First-principles data

Calculations on Al₂Cs₃F₉ (space group R3m) with DD-RSH-CAM with spin-orbit coupling yield a calculated band gap Eg of 13.33 eV.

With r²SCAN+rVV10, we obtain for LaOBr (space group P4/nmm) a compression modulus of 59 GPa.

With r²SCAN, we obtain for Ga₄YbSr (space group P6/mmm) a net magnetic moment μ of 0.05 μ_B/atom.

With r²SCAN, we obtain for MnAs₂ (space group P2₁/c) a calculated band gap Eg of 0.00 eV.

Calculations on Ir3InGaS2 (space group R-3m) with r²SCAN yield a ΔEf of -0.35 eV/atom.

With r²SCAN+rVV10, we obtain for AgCuSe (copper silver selenide) (space group Cmcm) a ΔEf of -0.08 eV/atom.

With r²SCAN, we obtain for Al₄NiSc₂Si₂ (space group I4/mmm) a cell volume per atom of 16.4 Å^3/atom.

With r²SCAN+rVV10, we obtain for MgTh₂C₂Cl₂ (space group R3̄m) a compression modulus of 47 GPa.

Calculations on Zn₃Li₂NaP₃ (space group R3m) (gap: HSE06, wavelength: 589, thickness: 500) with r²SCAN with independent particles and HSE06's gap yield a high-frequency dielectric constant ε∞ in the independent-particle approximation of 9.02.

With r²SCAN, we obtain for TaFeCsTe₄ (space group I4̄) a cell volume per atom of 38.6 Å^3/atom.

With HSE, we obtain for Rb2LiTlF6 (space group Fm-3m) a net magnetic moment μ of 0.00 μ_B/atom.

Calculations on ScEu₂P₂Cl (space group P3̄m1) with r²SCAN yield a cell volume per atom of 23.9 Å^3/atom.

Calculations on NaMn2F6 (space group C2/m) with GGA-PBE yield a cell volume per atom of 14.2 Å^3/atom.

Calculations on YLuTlF₇ (space group Cmcm) with HSE yield a calculated smallest direct band-gap energy Eg,dir of 6.64 eV.

Calculations on K₅IO₆ (space group C2/m) with r²SCAN yield a ΔEf of -1.37 eV/atom.

With r²SCAN, we obtain for BaSiB₂O₆ (space group P2₁2₁2₁) a ΔEf of -2.91 eV/atom.

Calculations on RbZnSb (space group P63/mmc) with r²SCAN+rVV10 yield a cell volume per atom of 32.9 Å^3/atom.

With vdW-DF-cx, we obtain for LaOS (space group Cmce) a ΔEf of -2.76 eV/atom.

With r²SCAN, we obtain for NaZnPO₄ (sodium zinc phosphate) (space group Imma) a net magnetic moment μ of 0.00 μ_B/atom.

With r²SCAN, we obtain for ZnLa₂Sb₄ (space group P4̄m2) a compression modulus of 59 GPa.

Calculations on Pt₂Na₃RbC₄ (space group P2₁/m) with r²SCAN+rVV10 yield a shear modulus of 23 GPa and a Young modulus of 61 GPa.

With r²SCAN+rVV10, we obtain for Bi₅Na₁₃K₂ (space group Immm) a net magnetic moment μ of 0.00 μ_B/atom.

With r²SCAN+rVV10, we obtain for CuNa₂Cl₂F₂ (space group I4/mmm) a ρ of 3.22 g/cm3, an energy relative to the most stable decomposition products of 42 meV per atom, a cohesive energy of 3.55 eV/atom and a density of states at the Fermi energy of 0.15 per eV per atom.

Calculations on Li₂MoO₄ (lithium molybdate) (space group P1̄) with r²SCAN yield a ρ of 3.08 g/cm3, an energy relative to the most stable decomposition products of 21 meV per atom and a cohesive energy of 5.18 eV/atom. Measurements on Li2MoO4 (R-3) find a density of 3.03 g/cm³ (single crystal).